When the (11-20) face of dibarium nitride (Ba2N) (R-3m, no. 166) (film 9.9 angstroms in thickness) is calculated with r2SCAN meta-GGA (remark: doubtful: it includes the strain energy of another functional's geometry), the surface energy σ is 0.33 J/m2.
When Li3Ag (0001) (P63/mmc, no. 194) (film 4.6 angstroms in thickness) is calculated with RPBE, the work function Φ is 3.29 eV.
We ran Tersoff (force field) on Si7Ge (Cm, no. 8) and found that its cell volume per atom is 20.3 Å3/atom.
When a neutral C-on-N antisite (site 2 of 2) in Zr5C2N3 (R-3m, no. 166) (40 atoms per supercell, pure elements as reference) is calculated with PET-OMat-S (machine-learned potential), the defect formation enthalpy ΔHf is 1.61 eV.
When Zn5S4Te (I-4m2, no. 119) is calculated with r2SCAN meta-GGA, the formation energy from the elements is -0.86 eV atom⁻¹.
When the (10-10) surface of wurtzite AlP (P63mc) (13.4 Å film) is calculated with DFT (PBEsol), the conduction band minimum below the vacuum level is 4.05 eV.
When a neutral Li interstitial defect in cubic gallium(III) arsenide (Ga-rich case, periodic cell with 32 atoms) is calculated with DFT (PBEsol) (remark: doubtful: it includes the strain energy of another functional's geometry), the defect formation enthalpy ΔHf is -0.05 eV.
When PtNiGeSi (110) (P4mm, no. 99) (film 9.4 angstroms in thickness) is calculated with r2SCAN meta-GGA, the calculated energy band gap is 0.00 eV.
We ran DFT (PBEsol) on a neutral vacancy on the Sn sublattice in a sheet of TaSn2S5Se (36 atoms per supercell, pure elements as reference) and found that its defect formation enthalpy ΔHf is 3.19 eV.
When wurtzite GeC (P63mc) is calculated with PET-OMAD-S (machine-learned potential), the cell volume per atom is 11.9 Å3/atom.
We ran DFT (PBEsol) on Cr6CdGe (Pm-3, no. 200) and found that its DOS within ~0.4 eV of EF is 0.736 states/eV per atom.
When Sb incorporated on the Nb sublattice in NbVN2 (Pmm2, no. 25) (x_Sb = 25%) is calculated with DFT (PBEsol) (remark: doubtful: the average over energy may be far from the value at the Fermi level itself, and can even change the other way), the DOS within ~0.4 eV of EF is 0.213 states/eV per atom.
We ran r2SCAN meta-GGA on Sn2CSi5 (Cmm2, no. 35) and found that its calculated energy separation between the highest filled and lowest empty states is 0.000 eV.
We ran DFT (PBEsol) on zinc-blende SiGe (110) (F-43m, no. 216) (d_slab = 13.8 Å, hydrogen termination) and found that its conduction band minimum below the vacuum level is 3.59 eV.
We ran DFT (PBEsol) on N incorporated on the O sublattice (site 3 of 5) in TaNbO5 (Pm, no. 6) (x_N = 10%) and found that its cell length a is 3.865 Å, its cell length b is 3.867 Å, its c is 6.805 Å, its average distance from the dopant site to its 3 nearest neighbors is 2.068 Å and its change in cell volume per atom is 1.142 %.
We ran LAK on the (0001) surface of lonsdaleite (C) (P63/mmc) (10.4 Å film, hydrogen-capped) and found that its conduction band minimum below the vacuum level is 0.51 eV.
When marcasite-type copper diselenide (010) (film 15.3 angstroms in thickness) is calculated with DFT (PBEsol), the work function Φ is 5.05 eV.
We ran PET-MAD-S 1.6 (machine-learned potential) on a neutral vacancy on the F sublattice in RbAgF3 (Pm-3m, no. 221) (35 atoms per supercell, pure elements as reference) and found that its defect formation enthalpy ΔHf is 2.32 eV.
When SnSiC2 (P-4m2, no. 115) is calculated with DFT-LDA, the mixing energy relative to SiC and SnC in the F-43m structure is 92.58 meV per atom.
When an atomically thin sheet of MnBi2P2I2 (R-3m, no. 166) (2L) is calculated with rev-vdW-DF2, the calculated energy band gap is 0.00 eV.
We ran rev-vdW-DF2 on GeBrI (P3m1, no. 156) and found that its cell length a is 4.135 Å and its c is 6.561 Å.
We ran DFT-LDA on CsCl-type FeCo (110) (film 8.0 angstroms in thickness) and found that its magnetic moment is 2.28 μB per atom.
When MoRu2Al (Fm-3m, no. 225) is calculated with DFT (PBEsol), the elastic stiffness coefficient c44 is 119.8 GPa.
When Si3GeSn2 (100) (Imm2, no. 44) (d_slab = 4.2 Å, hydrogen termination) is calculated with RPBE, the calculated lowest direct bandgap is 1.357 eV.
We ran PBE+D3(BJ) on zinc-blende mercuric selenide (110) (film 11.1 angstroms in thickness) and found that its ionization potential (IP) is 5.27 eV. When HgSe (F-43m) is measured, the ionisation energy is 5.8 eV (photoelectric threshold).
When CoCuAl2 (Cmme, no. 67) is calculated with DFT (PBE), the DOS within ~0.2 eV of EF is 0.117 states/eV per atom.
When In3GaN4 (Pm, no. 6) is calculated with PET-MAD-S 1.6 (machine-learned potential), the arithmetic mean of the Voigt and Reuss shear moduli is 64.29 GPa, the polycrystalline Young's modulus (Hill) is 168.6 GPa, the Poisson's ratio νH in the Hill approximation is 0.311, the empirically predicted hardness HV is 9.707 GPa, the longitudinal acoustic velocity (polycrystalline average) is 5.892 km s⁻¹ and the transverse wave speed cT in a polycrystalline solid is 3.084 km s⁻¹.
We ran DFT-LDA on Ni6Al2In7 (R3, no. 146) and found that its calculated energy band gap is 0.00 eV.
We ran PBE+D3(BJ) on TiNbS4 (P-1, no. 2) and found that its calculated density is 4.116 g/cm³, its mean nearest-neighbour distance is 2.425 Å and its Nb–neighbour distance averaged over the 6 closest atoms is 2.455 Å.
When Sn2Si3C2Ge3 (11-20) (R3m, no. 160) (film 5.6 angstroms in thickness) is calculated with PET-MAD-S 1.6 (machine-learned potential), the surface energy σ is 0.70 J/m2.
We ran DFT (PBEsol) on In2Ga2As3Sb (Pm) and found that its Ga–neighbour distance averaged over the 4 closest atoms is 2.519 Å.
When GaAlSbBi (R3m) is calculated with MACE-MPA-0 (machine-learned potential), the elastic stiffness coefficient c44 is 19.22 GPa, the Poisson's ratio νH in the Hill approximation is 0.308, the longitudinal acoustic velocity (polycrystalline average) is 3.744 km s⁻¹, the transverse wave speed cT in a polycrystalline solid is 1.972 km s⁻¹ and the Debye temperature ΘD from the average sound velocity is 207.8 K.